First-principles data

| Compound | Symmetry | Method | Result | observed |
|---|---|---|---|---|
| Th$_2$Se$_5$ | Pbcn, no. 60 | DFT-r2SCAN | crystal density 8.24 g/cc; formation energy ΔE$_{cp}$ relative to the most competing phases 0 meV per atom; E$_{coh}$ per atom 5.28 eV/atom | ThSe2.5 (alloy, tetragonal): density = 8.34 g/cm³ (X-ray) |
| MgGeO$_3$ ilmenite | - | optB86b-vdW | crystal density 4.87 g/cc; formation energy ΔE$_{cp}$ relative to the most competing phases -9 meV per atom | density = 4.97 g/cm³ (ilmenite) |
| ZnGaSnBi3 | Imm2 | r2SCAN+rVV10 | crystal density 7.31 g/cc; formation energy ΔE$_{cp}$ relative to the most competing phases 76 meV per atom; E$_{coh}$ per atom 2.56 eV/atom; electronic DOS g(E$_F$) 0.09 per eV per atom | - |
| Zn$_2$Cd$_3$TeSe$_4$ | Imm2, no. 44 | DFT-r2SCAN | crystal density 5.56 g/cc; formation energy ΔE$_{cp}$ relative to the most competing phases 31 meV per atom; E$_{coh}$ per atom 2.58 eV/atom | - |
| SmCrB4 | Pbam | r2SCAN+rVV10 | crystal density 6.68 g/cc; formation energy ΔE$_{cp}$ relative to the most competing phases -71 meV per atom; electronic DOS g(E$_F$) 0.05 per eV per atom | - |
| Yb3B5O12 | Pmna | DFT-r2SCAN | crystal density 6.97 g/cc; formation energy ΔE$_{cp}$ relative to the most competing phases 0 meV per atom; E$_{coh}$ per atom 6.55 eV/atom | - |
| Al$_{24}$CdCa$_{15}$O$_{52}$ | R3m, no. 160 | DFT-r2SCAN | crystal density 2.68 g/cc; formation energy ΔE$_{cp}$ relative to the most competing phases 40 meV per atom; E$_{coh}$ per atom 6.13 eV/atom | - |
| AlGaAsP | I2$_1$2$_1$2$_1$, no. 24 | DFT-r2SCAN | crystal density 3.90 g/cc; formation energy ΔE$_{cp}$ relative to the most competing phases 19 meV per atom; E$_{coh}$ per atom 3.75 eV/atom | - |
| AgMg$_2$Eu | Cmcm, no. 63 | DFT-r2SCAN | crystal density 5.03 g/cc; formation energy ΔE$_{cp}$ relative to the most competing phases -15 meV per atom; E$_{coh}$ per atom 2.34 eV/atom; electronic DOS g(E$_F$) 0.57 per eV per atom | - |
| Bi$_4$Sc$_5$Se | I4/mmm, no. 139 | r2SCAN+rVV10 | crystal density 7.42 g/cc; formation energy ΔE$_{cp}$ relative to the most competing phases 35 meV per atom; E$_{coh}$ per atom 4.42 eV/atom; electronic DOS g(E$_F$) 0.28 per eV per atom | - |
| monoclinic GaAlO3 | C2/m | DFT-r2SCAN | crystal density 4.89 g/cc; formation energy ΔE$_{cp}$ relative to the most competing phases 2 meV per atom; E$_{coh}$ per atom 5.69 eV/atom | - |
| ordered MgTe$_{0.8}$S$_{0.2}$ | I$\bar{4}$m2, no. 119 | r2SCAN+rVV10 | crystal density 3.57 g/cc; formation energy ΔE$_{cp}$ relative to the most competing phases 38 meV per atom; E$_{coh}$ per atom 3.34 eV/atom | - |